According to r²SCAN, TaScSi2O8 (space group I-4m2) has a bulk modulus K of 239 GPa.
At the r²SCAN level, TiCoZnAl intermetallic (space group F-43m) shows a bulk modulus K of 139 GPa.